r2SCAN+rVV10 run on V2Mo3Cr4 (space group P-3m1, #164), (10-10) face, 10.9 Å thick film finished: surface energy σ = 3.7 J/m2
r2SCAN run on Nb5Mo4 (space group I4/mmm, #139), (101) face, 12.1 Å thick film finished: surface energy σ = 3.0 J/m2
PBEsol run on Ti4CSb2 (space group I4/mmm), (001) surface, 14.0 Å film finished: surface energy σ = 0.8 J/m2
HISS run on MnFe7 (space group I4/mmm), (100) surface, 5.9 Å film (remark: doubtful: it includes the strain energy of another functional's geometry) finished: surface energy σ = 1.9 J/m2
r2SCAN run on RhNiAl2 (space group Fm-3m, #225), (110) face, 12.4 Å thick film finished: surface energy σ = 1.7 J/m2
GAM run on Ti4Ta4W3 (space group C2/m, #12), (110) face, 4.5 Å thick film (remark: doubtful: it includes the strain energy of another functional's geometry) finished: surface energy σ = 3.2 J/m2
r2SCAN+D3(BJ)-ATM run on RhSn4 (space group I4_1/acd, #142), (110) face, 4.4 Å thick film finished: surface energy σ = 0.8 J/m2
MACE-MPA-0 (machine-learned potential) run on eta-uranium(VI) oxide, (100) face, 5.2 Å thick film finished: surface energy σ = 0.4 J/m2
PET-OMAD-S (machine-learned potential) run on TaWN2 (space group Cmc2_1, #36), (110) face, 12.2 Å thick film finished: surface energy σ = 2.5 J/m2
r2SCAN+SOC run on Ba4AgIn (space group P4/mmm, #123), (101) face, 15.9 Å thick film (remark: doubtful: it includes the strain energy of another functional's geometry) finished: surface energy σ = 0.5 J/m2
CHGNet 0.3.0 (machine-learned potential) run on Th2N2S (space group P-3m1, #164), (11-20) face, 4.0 Å thick film finished: surface energy σ = 0.8 J/m2
PBEsol run on Ca3Mg4Y2 (space group P-3m1, #164), (0001) face, 10.2 Å thick film finished: surface energy σ = 0.6 J/m2